Formula & Case & Method & Remark & Result \\
\hline
silylated SiO$_2$ (α-cristobalite, (101) face) with 2.4 –OSi(CH₃)₃ and 2.4 residual OH per nm² & C atom (in C2H4O; bonded to H, O and C, and to C of the surface) of reacted MeCHO (turned into C3H7O (with CH3 from the slab, on Si)), surface coverage 0.61 nm⁻² & HSE06 ΔSCF on r2SCAN+rVV10 geometries & its lab check passed, but had no case like this; one of several forms of this termination; other products may be lower & binding energy E$_b$ of the carbon 1s level with respect to the vacuum level of the surface without adsorbates (calibrated to one measured line) 291.69 eV \\
Ru(0001)-(2×2) with 0.25 ML of O in hcp sites & C atom (in C2H6N; bonded to 3 H and N; one of 2 alike) of reacted Sn(NMe2)4 (split into C6H18N3Sn (on Ru) and C2H6N (on Ru)), surface coverage 0.99 nm⁻² & RPBE ΔSCF on r2SCAN+rVV10 geometries & its lab check passed, but had no case like this; other products may be lower & Fermi-referenced C 1s XPS binding energy calibrated to a single measured peak 284.76 eV \\